DFT results

ThRh2Si2 (No. 139), Bi substituting for Si (Bi_{Si}), 1 in 10 by SevenNet-l3i5 (machine-learned potential) => substitution energy 2.26 eV
ordered Sc0.75In0.25N (No. 12), Ga substituting for In (Ga_{In}), 1 in 4 by r2SCAN => substitution energy -0.28 eV
Cd3ZnS2Se2 (No. 156), Ag substituting for Zn (Ag_{Zn}), 1 in 4 by PBE+D4 (remark: doubtful: it includes the strain energy of another functional's geometry) => substitution energy 1.82 eV
Hf2SnGeO8 (No. 71), Ta substituting for Hf (Ta_{Hf}), 1 in 6 by PET-OMAD-S (machine-learned potential) => substitution energy 1.74 eV